Formula & Symmetry & System & Method & Remark & Result & observed \\
\hline
hexagonal BaMg3 & P6_3/mmc & (0001) slab, 8.1 Å film & DFT (LDA) & doubtful: it includes the strain energy of another functional's geometry & surface energy σ 0.55 J/m2 & - \\
cubic CuLaPdY & F-43m & (110) slab, 7.5 Å film & optPBE-vdW & doubtful & mean density of states in a window of roughly ±0.2 eV centred on EF 0.897 states/eV per atom & - \\
tetragonal MgNiP & P4/nmm & - & DFT-PBEsol & - & volume 13.9 Å³ per atom & - \\
tetragonal In2Mg9Sn & P4/mmm & - & BEEF-vdW & - & mean density of states in a window of roughly ±0.4 eV centred on EF 0.408 states/eV per atom & - \\
monoclinic TiV5 & C2/m & - & MS-PBEl & - & mean density of states in a window of roughly ±0.4 eV centred on EF 1.639 states/eV per atom & - \\
hexagonal Ga3Mg3Pd2Pt & P-62m & (10-10) slab, 18.0 Å film & DFT-PBEsol & - & mean density of states in a window of roughly ±0.2 eV centred on EF 0.373 states/eV per atom & - \\
rhombohedral AgBaPdZn & R3m & (11-20) slab, 11.2 Å film & OFR2 & - & work function 3.02 eV & - \\
InAlPAs & Cm & (010) surface, 4.1 Å film & DFT-HSE06 & - & average nearest-neighbor distance 2.380 angstrom; film thickness (nucleus to nucleus) 2.922 angstrom; shortest nearest-neighbor distance 2.285 angstrom & - \\
monoclinic GePtSb & P2_1/c & - & DFT (LDA) & doubtful: it includes the strain energy of another functional's geometry & E_f -0.40 eV/atom & - \\
monoclinic RhRu5 & Cm & (010) slab, 8.1 Å film & DFT-PBEsol & - & theoretical band gap 0.00 eV & - \\
hexagonal CuGaU & P6_3/mmc & (11-20) slab, 4.6 Å film & DFT-r2SCAN & - & surface energy σ 1.45 J/m2 & - \\
orthorhombic Ge3SeSn2Te4 & Imm2 & (010) slab, 12.0 Å film & DFT-PBEsol & - & average nearest-neighbor distance 2.773 angstrom; film thickness (nucleus to nucleus) 9.982 angstrom; shortest nearest-neighbor distance 2.679 angstrom & - \\
trigonal BaFeIO6 & P312 & - & DFT-PBEsol & not the ground state & softest optical mode frequency at q = 0 (negative if unstable) 92.08 cm-1 & - \\
tetragonal ordered MgS0.5Te0.5 & I-42d & (110) slab, 10.7 Å film & TPSS & - & EA 3.11 eV & - \\
monoclinic CoHfNbSi2 & C2/m & Zn_Si (next to 3 Co, 4 Hf, 1 Nb and 1 Si), 1 in 12 & DFT-r2SCAN & - & mean density of states in a window of roughly ±0.4 eV centred on EF 0.568 states/eV per atom & - \\
Y5Fe2 & C2/c & - & DFT-PBEsol & - & volume 23.6 Å³ per atom & - \\
monoclinic Co3Ir2PtTi2 & C2/m & - & optB88-vdW & - & E_f -0.53 eV/atom & - \\
hexagonal Mo2Se2Te4W & P-6m2 & P_Te (site 2 of 2), 1 in 16 & r2SCAN+rVV10 & - & a 3.442 angstrom; c-axis lattice parameter 21.41 angstrom; mean distance between the dopant and its 3 nearest neighbours 2.368 angstrom; relative variation of the volume per atom -1.092 % & - \\
tetragonal CuIn5S4Se4 & P-42m & neutral V_In (next to 4 Se), 28-atom cell & DFT-HSE06 & doubtful & theoretical largest Eg near the Fermi energy 0.589 eV & CuIn5S4Se4 (phase not stated): band gap = 1.3 eV (film, spray-pyrolysed) \\
monoclinic MgSTe3Zn3 & Pm & - & SOGGA & - & Debye temperature ΘD from the average sound velocity 227.3 K & - \\
orthorhombic EuIrPt & Imma & - & mBEEF & - & mean density of states in a window of roughly ±0.4 eV centred on EF 2.251 states/eV per atom; spin polarization ratio near the Fermi energy 80.39 %; largest atomic spin magnetic moment 6.632 μ_B & - \\
hexagonal molybdenum ditelluride & - & Ge_Mo, 1 in 8 & DFT-HSE06 & doubtful: it includes the strain energy of another functional's geometry & substitutional energy 3.76 eV & - \\
Pd2Cu13 & P-1 & Ag substituting for Pd, 1 in 4 & DFT-r2SCAN & - & mean density of states in a window of roughly ±0.4 eV centred on EF 0.299 states/eV per atom & - \\
monoclinic AsCuLiRb & P2_1/m & - & DFT-HSE06 & - & electron effective mass m* 0.39 m0 & - \\